Calculated properties

DFT (PBEsol) gives BaSi2 (R-3m) (remark: doubtful) a Drude plasma energy (in the basal plane) of 2.777 eV.
DFT (PBEsol) gives hexagonal titanium diboride (+1% biaxial strain in the (0001) plane) (remark: doubtful) a Drude plasma energy (in the basal plane) of 3.438 eV.
r2SCAN meta-GGA predicts that hexagonal nickel monotelluride has a Drude plasma energy (in the basal plane) of 5.340 eV, a resistivity times mean free path, ρλ (mean over directions) of 8.267 10⁻¹⁶ Ω m², a resistivity times mean free path, ρλ (in the basal plane) of 10.01 10⁻¹⁶ Ω m² and a resistivity times mean free path, ρλ (along c) of 6.130 10⁻¹⁶ Ω m².
DFT (PBEsol) gives beta-lithium aluminide (Fd-3m) (+3% uniaxial strain along [111], other dimensions held) (remark: doubtful) a Drude plasma energy (in the basal plane) of 2.890 eV.